{"formula": "RbZn4As3", "sg": "P4/mmm", "xc": "r²SCAN", "r2SCAN coherence fraction κC/(κP + κC) at room temperature [%]": 11, "r2SCAN average phonon linewidth-to-frequency ratio at room temperature [%]": 6.4, "max. principal κL (300 K, BTE, r2SCAN) [W/mK]": 2.00, "Λ50 at room temperature (phonon BTE, r2SCAN) [nm]": 9.5, "isotopically pure average lattice thermal conductivity at room temperature (r2SCAN, BTE) [W/mK]": 1.52, "4-phonon to total scattering rate ratio for heat-carrying modes (phonon BTE, r2SCAN, 300 K) [%]": 16}